O vacancy near the amorphous Al<sub>2</sub>O<sub>3</sub>/β-Ga<sub>2</sub>O<sub>3</sub>(-201) interface, 3.1 Å into the β-Ga2O3 from interface 2, at a site bonded to 3 Ga by TASK (remark: one site in one model; shallow levels aren't counted) → stable charge with the Fermi level at the VBM of β-Ga2O3 2 e, stable charge with the Fermi level at the CBM of β-Ga2O3 0.00 e